Task: estimate the r2SCAN result for K2SICl3Br2 (space group Fmm2).
Answer: ΔEf -1.0 eV per atom

Q: What does SevenNet-l3i5 (machine-learned potential) give for SnGe2C5 (space group R3m)?
A: The elastic modulus C11 is -222.6 GPa, the elastic modulus C12 is 582.2 GPa, the elastic modulus C13 is 130.0 GPa, the elastic modulus C33 is 270.3 GPa and the elastic modulus C44 is 62.15 GPa.

Q: What does PBEsol give for PbSn2Si (space group I-42d)?
A: The volume is 32 Å^3/atom.

Q: What does SevenNet-0 (machine-learned potential) give for Al2PdCuZr2 (space group C2/m)?
A: The ΔEf is -0.6 eV per atom.

Q: What does HSE06+D3(BJ) give for Ga2S2BrI (space group Pmm2)?
A: The bulk modulus is 31 GPa.

Task: estimate the PBEsol result for RuTaBaAs2 (space group I-4m2).
Answer: bulk resistivity at room temperature 89 uOhm cm

Q: What does optB88-vdW give for ZrHf3C4 (space group Pmmm) (on the lattice of ZrNb3C4)?
A: The N(E) within ~0.2 eV of EF is 0.132 states/eV per atom.

Q: What does r2SCAN give for ZnRhMg (space group Amm2) (+1% (100) biaxial strain)?
A: The largest Zn–ligand distance in the first coordination shell is 3.125 Å and the strain perpendicular to the (100) plane is -0.697 %.

Q: What does HSE06 give for Ag3K2RbSb2 (space group R-3m)?
A: The calculated Eg is 1.7 eV.

Q: What does PET-OMat-S (machine-learned potential) give for Mg2Ba2As2O (space group P63/mmc)?
A: The Voigt–Reuss–Hill shear modulus is 27.58 GPa, the modulus of elasticity (Hill average) is 69.21 GPa, the elastic modulus C11 is 83.19 GPa, the elastic modulus C12 is 42.09 GPa, the elastic modulus C13 is 24.48 GPa and the elastic modulus C33 is 77.37 GPa.

Q: What does HSE06 give for Si2CN4 (space group Aea2) ((001) in-plane biaxial strain of +1%, no out-of-plane cell relaxation)?
A: The calculated Eg is 5.8 eV.

Task: estimate the r2SCAN result for AuLiRh6Pt4 (space group I4/mmm).
Answer: N(E) within ~0.4 eV of EF 1.349 states/eV per atom, Voigt–Reuss–Hill shear modulus 97.43 GPa, modulus of elasticity (Hill average) 255.0 GPa, elastic modulus C11 335.4 GPa, elastic modulus C12 164.3 GPa and elastic modulus C13 177.8 GPa

Q: What does HSE06 give for AuTa4C2S (space group P-6m2)?
A: The calculated Eg is 0.0 eV.

Task: estimate the HSE06+D3(BJ) result for AuSI (space group P-1).
Answer: calculated Eg 0.8 eV

Q: What does optB88-vdW give for InTlBa2Br5Cl (space group P1)?
A: The harmonic mean of the directional hole effective masses is 1.897 mₑ.

Q: What does WC give for HfBaSb2O8 (space group P-3m1)?
A: The calculated smallest direct gap is 2.630 eV.